Calculated properties

Mo1 Nb1 V2 in P4/mmm, using the V2NbFe cell parameters by r2SCAN (remark: without LO-TO splitting) -> top optical phonon 300 cm⁻¹
Hf2 Ru3 Zr1 in P4/mmm by PET-MAD-S 1.6 (machine-learned potential) (remark: without LO-TO splitting) -> top optical phonon 231 cm⁻¹